First-principles data

formula & space group & case & functional & isotropic ¹¹B hyperfine coupling constant [MHz] & dipolar hyperfine coupling T of ¹¹B (A∥ = a_iso + 2T) [MHz] & ¹¹B quadrupolar coupling constant CQ [MHz] & site spin magnetisation (Voronoi-cell integration) [electrons] \\
\hline
BN & F-43m & O on N's site next to a vacancy of B, charge 0, spin 1, about C3v symmetry, nucleus: B with 4 N at 1.51 to 1.58 Å, 1.51 Å from the atom with the most spin, mean of 3 alike & DD-PBE0 on HSE06 geometries & -8.19 & 1.13 & -0.45 & -0.007 \\